Simulation summary

| formula | space group | system | theory | remark | result |
|---|---|---|---|---|---|
| dicobalt trioxide (Co2O3) | C2/m, #12 | (4 0 -1) slab | r2SCAN+U | - | surface energy 1.19 J/m² |
| Zr4CdAl3C5Bi2 | P-6m2, #187 | - | r2SCAN meta-GGA | - | volume 16.6 Å³ per atom |
| Ag2MgGeO4 | P2/m, #10 | - | HSE06 hybrid DFT | - | calculated least direct gap 2.19 eV |
| PdPt2Cu | Cmmm, #65 | - | r2SCAN meta-GGA | - | density 16.21 g/cm³; energy above competing phases 13 meV/atom; cohesive energy 4.93 eV/atom; states at Fermi level 0.79 per eV per atom |
| MgPdTeO6 | P42nm | - | r2SCAN meta-GGA | - | shear modulus 90 GPa; Young's modulus 232 GPa |
| NiSn | P6/mmm, #191 | - | r2SCAN meta-GGA | - | shear modulus 51 GPa; Young's modulus 135 GPa |
| BaBAsO5 | P3221, #154 | - | r2SCAN meta-GGA | - | electronic permittivity by r2SCAN 2.94 |
| MgCdAsCl | I212121, #24 | - | r2SCAN+rVV10 | - | net magnetic moment 0.00 μB per atom |
| Ba2GaTaO6 | Fm-3m | - | r2SCAN meta-GGA | - | volume 13.1 Å³ per atom |
| 3C-SiC | F-43m | - | G0W0@r2SCAN | - | calculated least direct gap by G0W0 with spin-orbit coupling 6.02 eV; calculated excess of the least direct gap over the band gap by G0W0 with spin-orbit coupling 3.45 eV |
| LiAgZnSiO4 | Pc | - | HSE06 hybrid DFT | - | calculated band gap 3.10 eV |
| UCo3B2 | P6/mmm | dilute Cu solute | r2SCAN meta-GGA | - | heat of solution of Cu 0.83 eV; heat of solution of Cu at saturation 0.83 eV; change of volume by one atom of Cu 8.3 Å³; excess of the heat at saturation over that from the element 0.00 eV |
| Ga5Al3GeO14 | P1, #1 | - | DD-r2SCANH with spin-orbit coupling | - | excess of the least direct gap over the band gap by DD-r2SCANH 0.08 eV |
| BeGeAs2 | Pna21, #33 | - | HSE06 hybrid DFT | - | calculated least direct gap 1.46 eV |
| CsSc3Ru2Sn | I4/mmm, #139 | - | r2SCAN meta-GGA | - | volume 25.1 Å³ per atom |
| Mg2Al | Fddd, #70 | - | r2SCAN meta-GGA | - | shear modulus 16 GPa; Young's modulus 44 GPa |
| Ca4Rh7As6 | Im-3m, #229 | neutral Vac_Ca, under calcium-rich conditions | r2SCAN meta-GGA | - | formation energy 3.30 eV |
| MnMo17S36 | Amm2, #38 | - | r2SCAN+rVV10 | the magnetic order is undecided | net magnetic moment 0.02 μB per atom |
| SnGe6 | R-3 | (01-12) surface | r2SCAN+rVV10 | - | surface energy 1.20 J/m² |
| NaSnOF3 | P21/c, #14 | - | HSE06 hybrid DFT | - | net magnetic moment 0.00 μB per atom |
| Mg2HfZrO6 | R3, #146 | - | HSE06 hybrid DFT | - | calculated band gap 6.50 eV |
| TlLaS2 | R-3m, #166 | - | r2SCAN+rVV10 | - | density 5.87 g/cm³; energy above competing phases 5 meV/atom; cohesive energy 4.91 eV/atom |
| NaSr4SnSe4 | I-4 | - | r2SCAN meta-GGA | - | shear modulus 23 GPa; Young's modulus 57 GPa |
| Cs4TeO5 | I4 | - | DD-r2SCANH with spin-orbit coupling | - | calculated band gap 5.32 eV |
| Mg2CdSe3 | Cc, #9 | - | r2SCAN+rVV10 | - | net magnetic moment 0.00 μB per atom |
| La2Th3O | C2/m, #12 | (2 0 1) slab | r2SCAN meta-GGA | - | surface energy 0.94 J/m² |
| ScMoN2 | Pnma, #62 | - | revTPSS | - | net magnetic moment 0.00 μB per atom |
| AgMo3O10 | Pnna, #52 | - | r2SCAN+U | - | calculated band gap 0.80 eV |
| Ba3In3Ge2TaO14 | P321, #150 | - | HSE06 hybrid DFT | - | volume 16.0 Å³ per atom |
| SrAg2GeS4 | I222 | elements: metals | r2SCAN+rVV10 | - | energy of the cheapest swap of two unlike atoms 0.90 eV |
| Na4Li2PtAs4 | P4/mnc | - | r2SCAN+rVV10 | - | formation energy -0.48 eV per atom |
| Th2Te3Se | P21/m, #11 | elements: metals | r2SCAN+rVV10 | - | energy of the cheapest swap of two unlike atoms 5.22 eV |